Calculated properties

compound & symmetry & functional & formation enthalpy [eV per atom] \\
\hline
tetragonal Fr$_2$GaF$_5$ & P4/mmm & DFT-r2SCAN & -3.00 \\
tetragonal Au$_2$S & P4/nmm & r2SCAN+rVV10 & 0.07 \\
rhombohedral Bi$_2$FeInO$_6$ & R3 & r2SCAN+U & -1.56 \\
La2IrS5 & Pbam & DFT-r2SCAN & -1.66 \\
rhombohedral Ca$_2$BiSbO$_6$ & R3 & DFT-r2SCAN & -2.23 \\
monoclinic ordered Mg$_{0.5}$Hg$_{0.5}$S & Cm & DFT-r2SCAN & -0.92 \\
ZrNiAl-type LaPtSn & - & DFT-r2SCAN & -1.16 \\
monoclinic Cs$_2$SrPaSe$_4$ & P2/m & r2SCAN+rVV10 & -1.83 \\